{"compound": "LaCu4In", "space_group": "F-43m", "system": "-2% biaxial strain in the (001) plane", "method": "DFT (PBEsol)", "cell volume per atom [Å³ per atom]": 15.9}
{"compound": "ordered Hg0.75Cd0.25Se", "space_group": "R3m, No. 160", "method": "r2SCAN meta-GGA", "cell volume per atom [Å³ per atom]": 29.4}
{"compound": "SrIrZn2", "space_group": "R3m, No. 160", "system": "-3% isotropic strain within the (0001) plane", "method": "HSE12s", "cell volume per atom [Å³ per atom]": 21.6}
{"compound": "WTaAl10", "space_group": "P312, No. 149", "method": "SG4", "cell volume per atom [Å³ per atom]": 15.5}
{"compound": "L12 NiPt3", "space_group": "Pm-3m, No. 221", "method": "DFT (PBEsol)", "cell volume per atom [Å³ per atom]": 14.0}
{"compound": "MoNiAl2", "space_group": "Fm-3m, No. 225", "system": "+3% isotropic strain within the (001) plane", "method": "MACE-MPA-0 (machine-learned potential)", "cell volume per atom [Å³ per atom]": 13.6}
{"compound": "BaPtGa3", "space_group": "I4mm, No. 107", "method": "SevenNet-l3i5 (machine-learned potential)", "cell volume per atom [Å³ per atom]": 22.8}
{"compound": "HfZr2C2", "space_group": "C2/m, No. 12", "method": "HSE12s", "cell volume per atom [Å³ per atom]": 15.3}
{"compound": "TiPdSi", "space_group": "P63mc, No. 186", "method": "PET-OMat-S (machine-learned potential)", "cell volume per atom [Å³ per atom]": 15.4}
{"compound": "BaCaZnSn", "space_group": "F-43m, No. 216", "method": "r2SCAN meta-GGA", "cell volume per atom [Å³ per atom]": 31.8}
{"compound": "NiZrF6", "space_group": "Fm-3m, No. 225", "system": "-0.75% isotropic strain within the (001) plane", "method": "PBE0-1/3", "cell volume per atom [Å³ per atom]": 15.8}
{"compound": "NbRhAl2", "space_group": "P4/mmm, No. 123", "method": "MS0", "cell volume per atom [Å³ per atom]": 14.8}